We ran PET-OMAD-S (machine-learned potential) on Ru$_2$AlSi in P4/mmm (remark: doubtful: the cell and its end members may not have kept one structure) and found that its ΔH$_{mix}$ relative to RuAl (Pm$\bar{3}$m) and RuSi (Pm$\bar{3}$m) is -62.80 meV atom⁻¹.